Computed values

## trigonal TaNb<sub>2</sub>CN<sub>2</sub> [P3m1, No. 156]
DFT (r2SCAN) results
calculated electronic band gap: 0.00 eV

## rhombohedral Hf<sub>2</sub>Zr<sub>2</sub>NbN<sub>5</sub> [R-3m, No. 166]
hybrid DFT (HSE06) results
calculated electronic band gap: 0.00 eV

## SrCuS2 [P4/mmm]
hybrid DFT (HSE06) results
calculated electronic band gap: 0.00 eV

## orthorhombic YCu<sub>2</sub>BiO<sub>2</sub>Se<sub>2</sub> [Cmm2, No. 35], under 5 GPa pressure
hybrid DFT (HSE06) results
calculated electronic band gap: 2.20 eV

## orthorhombic GaSCl [Amm2, No. 38], ε<sub>biax</sub> = -0.75% in the (001) plane
rev-vdW-DF2 results
calculated electronic band gap: 2.31 eV

## monoclinic NiCuAl<sub>4</sub> [C2/m, No. 12]
BEEF-vdW results
calculated electronic band gap: 0.00 eV

## monoclinic TaNb<sub>10</sub> [C2/m, No. 12], under 10 GPa pressure
DFT (r2SCAN) results
calculated electronic band gap: 0.00 eV

## corundum-type Mg<sub>4</sub>Ta<sub>2</sub>O<sub>9</sub> [P-3c1, No. 165]
r2SCAN0 results
calculated electronic band gap: 7.02 eV

## Rb2NaCoH6 [P-3m1], +1.2% shear strain between [0001] and [1-100]
DD-r2SCANH results
calculated electronic band gap: 6.14 eV

## hexagonal BaAgP [P6<sub>3</sub>/mmc, No. 194]
hybrid DFT (HSE06) results
calculated electronic band gap: 0.62 eV

## Ba3SSe2 [P-3m1], +1% biaxial strain in the (11-20) plane
PBEsol0 results
calculated electronic band gap: 3.43 eV

## CTe2 [Pbcn], +2.4% biaxial strain in the (001) plane, other dimensions held
HSE06+D3 results
calculated electronic band gap: 1.78 eV